Computed values

Q: What does HSE06 ΔSCF on r2SCAN+rVV10 geometries give for a surface Zr atom (bonded to 6 O, and to Cl of the adsorbate; 1.4 Å below the adsorbate-free surface's top heavy atom) beside intact adsorbed SiH2Cl2 on clean m-ZrO2(-111) (surface concentration Γ = 0.75 nm⁻²) (remark: its lab check passed, but had no case like this; at best metastable, as a reacted form is lower; less sure for a transition metal in a compound)?
A: The ΔE_B(Zr 3d5/2) relative to the substrate line is 0.12 eV.